First-principles data

According to HISS, orthorhombic LaYBi₂O₄Se₂ (Amm2, #38) (remark: doubtful: it includes the strain energy of another functional's geometry) has an energy of mixing ΔE_mix (reference states: LaBiO₂Se and YBiO₂Se, both in space group I4mm) of 3.199 meV/atom.